PBEsol run on MoSSe, isolated sheet, +2% in-plane biaxial strain finished: lowest optical phonon at the zone centre (negative if imaginary) = 203.6 cm⁻¹
PBEsol run on Mn2OSe (R-3m, #166) finished: density of states within about 0.2 eV of the Fermi level = 0.454 states/eV per atom, mean Fermi velocity = 3.660 10⁵ m/s, spin polarisation near the Fermi level = 3.25 %, largest spin moment on one atom = 3.766 μB
PBE run on PdNiSi2 (Pmn2_1, #31), [010] axis strained uniaxially by -3% finished: lattice constant a = 3.473 Å, lattice constant b = 5.272 Å, lattice constant c = 5.926 Å, density = 6.771 g/cm³, mean distance to the nearest neighbour = 2.354 Å, shortest distance from Ni to its first shell of neighbours = 2.365 Å
SCAN run on Pt3IrSi4 (Cm), -1.5% uniaxial strain along [001] finished: theoretical band gap = 0.00 eV
PET-OMat-S (machine-learned potential) run on Ta3Te5Se (Cm, #8) finished: bulk modulus = 49 GPa
PBEsol run on SnSi4C5 (R3m, #160) finished: lowest optical phonon at the zone centre (negative if imaginary) = 98.14 cm⁻¹
GW (G0W0 from PBE) run on W3MoS5Se3 (Pm, #6), under an applied pressure of 8 GPa finished: theoretical smallest direct gap = 1.421 eV
PBE run on TaVP2 (Pmm2) finished: volume = 14.7 Å³ per atom